At the r2SCAN level, LiHf(CO3)(PO4) (Pmn21) shows an electron effective mass along c of 3.4 m0 and an a-axis electron effective mass of 6.7 m0.
According to r2SCAN, Sr₃SeO₆ (R3̄) has an electron eff. mass (ab plane) of 0.64 m0 and an electron effective mass along c of 0.63 m0.
At the r2SCAN+rVV10 level, NaPbVO4 (P21/m) shows an electron effective mass along [101] of 1.5 m0, a me* at 7° from [101̄] of 2.9 m0 and an electron effective mass along the b axis of 3.5 m0.
According to r2SCAN+rVV10, Rb2CeScSe4 (P2/m) has an electron effective mass along the b axis of 0.63 m0, an effective electron mass at 5° to the a* axis of 0.85 m0 and an effective mass mn* for electrons 5° away from the c axis of 1.2 m0.
At the r2SCAN+rVV10 level, BaU₂Te₅ (I4/mcm) shows an electron eff. mass (ab plane) of 3.1 m0.
At the r2SCAN level, CaGa2P2 (R-3m) shows an electron eff. mass (ab plane) of 0.26 m0 and an electron effective mass along c of 1.3 m0.
At the r2SCAN+U level, CaAgCoF₆ (Cc) shows an electron effective mass along the b axis of 11 m0 and an a-axis electron effective mass of 33 m0.
According to r2SCAN+rVV10, Sc₂Se₃ (R3̄m) has an electron eff. mass (ab plane) of 0.63 m0 and an electron effective mass along c of 0.99 m0.
At the r2SCAN+U level, CrWO₃ (P2₁/c) shows an electron effective mass along c of 1.6 m0 and an electron effective mass along the b axis of 4.4 m0.
At the r2SCAN level, CuSbF₇ (Imma) shows an a-axis electron effective mass of 3.7 m0, an electron effective mass along the b axis of 16 m0 and an electron effective mass along c of 45 m0.
According to r2SCAN+rVV10, C32H32CuN2O10 (P-1) has an effective mass of electrons at an angle of 12° to the crystallographic a axis of 0.90 m0 and an effective electron mass at 15° to the b* axis of 5.9 m0.
At the r2SCAN level, TlSrIO₆ (P312) shows an electron eff. mass (ab plane) of 0.41 m0 and an electron effective mass along c of 0.59 m0.
At the r2SCAN+rVV10 level, C₁₀H₁₀Na₂O₈S₂ (P2₁/c) shows an electron effective mass along the b axis of 1.1 m0.
According to r2SCAN+U+rVV10, Fe2TcBr8 (C2/m) has an effective mass mn* for electrons 6° away from the c axis of 6.8 m0 and an electron effective mass along the b axis of 13 m0.
According to r2SCAN+rVV10, Cs₃Sr₂SnBr₉ (P3̄m1) has an electron eff. mass (ab plane) of 0.52 m0 and an electron effective mass along c of 2.1 m0.
According to r2SCAN, K2NiF4-type Rb₂ZnF₄ (I4/mmm) has an electron eff. mass (ab plane) of 0.49 m0 and an electron effective mass along c of 0.50 m0.
According to r2SCAN+rVV10, Cs₃NpSe₄ (Cmmm) has an electron effective mass along c of 2.7 m0, an electron effective mass along the b axis of 6.6 m0 and an a-axis electron effective mass of 17 m0.
According to r2SCAN, PbMg(BO₃)₂ (R3̄) has an electron eff. mass (ab plane) of 0.70 m0 and an electron effective mass along c of 3.2 m0.
According to r2SCAN, NaTi2SbO6 (P4mm) has an electron eff. mass (ab plane) of 0.95 m0.
At the r2SCAN level, Ba₂Ga₂O₅ (Imma) shows an electron effective mass along the b axis of 0.23 m0, an electron effective mass along c of 0.26 m0 and an a-axis electron effective mass of 0.27 m0.
At the r2SCAN level, Ac₂Cu₂O₅ (C2/m) shows an electron effective mass along the b axis of 2.9 m0, an effective mass mn* for electrons 13° away from the c axis of 8.8 m0 and an effective electron mass at 13° to the a* axis of 39 m0.
At the r2SCAN level, Cs2CePd3F12 (R-3m) shows an electron eff. mass (ab plane) of 19 m0.
According to r2SCAN, BaAlBO4 (Cm) has an effective mass mn* for electrons 15° away from the c axis of 0.45 m0, an effective electron mass at 15° to the a* axis of 0.55 m0 and an electron effective mass along the b axis of 0.59 m0.
According to r2SCAN, CaAlF₅ (P2₁2₁2₁) has an electron effective mass along c of 0.54 m0, an electron effective mass along the b axis of 0.55 m0 and an a-axis electron effective mass of 0.57 m0.